First-principles data

## Sr2CaO3 (Fddd)
DFT-r2SCAN results
lattice thermal conductivity along a at 300 K by the Boltzmann equation in r2SCAN: 6.25 W/(m K)
lattice thermal conductivity along b at 300 K by the Boltzmann equation in r2SCAN: 6.66 W/(m K)
lattice thermal conductivity along c at 300 K by the Boltzmann equation in r2SCAN: 5.66 W/(m K)
free path beyond which half of the heat is carried at 300 K by the Boltzmann equation in r2SCAN: 78.6 nm
mean lattice thermal conductivity with one isotope of each element at 300 K by the Boltzmann equation in r2SCAN: 6.20 W/(m K)
share of the heat-carrying phonons' scattering that is by four-phonon collisions at 300 K by the Boltzmann equation in r2SCAN: 6.6 %

## ScNb2C3 (Pnma)
DFT-r2SCAN results
bulk modulus: 266 GPa